Calculated properties

According to DFT-PBE, SnSi11 (Cm) (remark: doubtful: the gap is so narrow that the bands may be crossed or inverted) has a calculated direct band gap of 0.094 eV.